DFT results

Crystal  Space group  Case  Functional  Refractive index at λ = 589 nm from the Bethe–Salpeter equation  measured
Mg2Al2S3Te2  P-3m1, #164  under 3 GPa  HSE06+BSE  2.795  -
Ga2AlN3  I-4m2, #119  -1.5% biaxial strain parallel to (110)  HSE06+BSE  2.348  -
Sr6ZrO8  Fm-3m  +1.5% uniaxial strain along [111]  HSE06+BSE  1.973  -
β-Y2Si2O7  C2/m, #12  +0.75% biaxial strain parallel to (100)  HSE06+BSE  1.846  unstrained Y2Si2O7 (phase not stated): refractive index = 1.731 (at 589 nm, least principal value)
MgAl2GeN4  I-42m, #121  -  HSE06+BSE  2.284  -
ilmenite-type MgGeO3  -  uniaxial [0001] strain of +0.5%  HSE06+BSE  1.910  unstrained MgGeO3 (phase not stated): refractive index = 1.741 (at 589 nm, least principal value)
Sr2H2O2ClBr  P3m1, #156  -  HSE06+BSE  1.860  -
BeAl2SiN4  I-42m, #121  -  HSE06+BSE  2.186  -
GeSi5N8  F-43m, #216  -  G0W0+BSE  2.279  -
Ca2ThS4  Cmmm  -4.5% uniaxial strain along [001], other dimensions held  HSE06+BSE  2.480  -
AlB2N3  Cm  -3% uniaxial strain along [100]  HSE06+BSE  2.340  -
L-Mg2NF  -  under 20 GPa  HSE06+BSE  1.927  -
Zn2SiO4  I-42m, #121  uniaxially strained by +1% along [001], zero transverse strain  HSE06+BSE  1.825  unstrained Zn2SiO4 (willemite, R-3): refractive index = 1.691 (at 589 nm)
ZnCdGa4O8  F-43m, #216  -  HSE06+BSE  2.026  -
CsRbIn2O4  I-4  -  HSE06+BSE  2.104  -
MgSiO3  R32, #155  under 4 GPa  G0W0+BSE  1.738  MgSiO3 (clinoenstatite) at ambient pressure: refractive index = 1.654 (at 589 nm, single listed index)
Pb2ZnO2I2  C2/m, #12  -  HSE06+BSE  2.829  -
Y3GaO6  Cmc2_1, #36  under 4 GPa  HSE06+BSE  2.051  -
ScHfSbO6  P312  -  HSE06+BSE  2.170  -
ScInAl2N4  P2/m, #10  -1% biaxial strain parallel to (001)  HSE06+BSE  2.676  -
rhombohedral BiAlO3  -  -  HSE06+BSE  2.582  -
TlCdFBr2  P21/m  +0.5% biaxial strain in the (001) plane  HSE06+BSE  2.259  -
CuAu-ordered GaAlN2  -  under 2.5 GPa  HSE06+BSE  2.385  -
SrTa2O6  P4/mmm  -  HSE06+BSE  2.309  -